DFT results

## Mo₂VNb (F4̄3m)
PBEsol results
lowest optical phonon at the zone centre (negative if imaginary): 218.7 cm⁻¹
electrons' mean free path at 300 K: 11.97 nm